{"compound": "hexagonal Y2O3", "space_group": "P-3m1, trigonal", "system": "negative charge carriers (e⁻)", "method": "r2SCAN + SOC", "maximum S²σ/τ at 600 K for abs(S) ≥ 100 μV/K [×10¹⁰ W/(m K² s)]": 22}
{"compound": "HfPtGe", "space_group": "Pnma, orthorhombic", "method": "HSE06 + SOC", "intrinsic conductivity normalised by the relaxation time τ at 300 K [×10¹⁸ per Ω m s]": 16, "intrinsic conductivity normalised by the relaxation time τ at 600 K [×10¹⁸ per Ω m s]": 19, "intrinsic conductivity normalised by the relaxation time τ at 900 K [×10¹⁸ per Ω m s]": 25}
{"compound": "Li2SnS3", "space_group": "C2/c, monoclinic", "method": "r2SCAN meta-GGA", "rms vibrational amplitude of S in the a direction at 298 K [Å]": 0.097, "rms displacement of S along the b axis at 298 K [Å]": 0.097, "root mean square atomic displacement (S, ∥ c, 298 K) [Å]": 0.099}
{"compound": "TaW3", "space_group": "P2/m, monoclinic", "method": "PBEsol + SOC", "ħω_ph at 50% of cumulative ρ(77 K) [meV]": 19}